DFT results

formula; symmetry; system; method; ε_s (AMSET input); polar phonon effective energy ħω_eff [meV]
BeGeP2; I-42d; -; phonons at Γ and the response to a field (r2SCAN); 10.7; 47
cubic Mg2Si; -; -; phonons at Γ and the response to a field (r2SCAN); 19.5; 44
WTeSe; P-3m1; temperature: 900, carriers: electrons, doping: 19; phonons at Γ and the response to a field (r2SCAN+rVV10); 13.3; 24
PSr; P-62m; -; phonons at Γ and the response to a field (r2SCAN); 11.3; 31
O4PSb; P21/m; -; phonons at Γ and the response to a field (r2SCAN+rVV10); 16.3; 58
hawleyite (CdS); -; temperature: 300, bands: hse06, carriers: holes, doping: 19; phonons at Γ and the response to a field (r2SCAN+rVV10); 8.9; 37
C2Na2Pt; P-3m1; -; phonons at Γ and the response to a field (r2SCAN+rVV10); 13.0; 28
AlHgSbTe; R3m; -; phonons at Γ and the response to a field (r2SCAN+rVV10); 16.3; 11
AgCsTe2; C2/m; -; phonons at Γ and the response to a field (r2SCAN+rVV10); 11.6; 10
Ag2GaInO4; P-3m1; -; phonons at Γ and the response to a field (r2SCAN); 10.0; 61
Ag2CdGeS4; Pna21; -; phonons at Γ and the response to a field (r2SCAN); 9.2; 29
chalcopyrite MgSiAs2; I-42d; -; phonons at Γ and the response to a field (r2SCAN); 10.8; 44
Ba4O6Ti; R-3c; -; phonons at Γ and the response to a field (r2SCAN); 41.1; 56
CdMgSTe; P3m1; -; phonons at Γ and the response to a field (r2SCAN+rVV10); 8.5; 33
GeIn2N4Zn; I-42m; -; phonons at Γ and the response to a field (r2SCAN+rVV10); 12.2; 73
Ag2CdGeTe4; I-4; -; phonons at Γ and the response to a field (r2SCAN+rVV10); 13.9; 16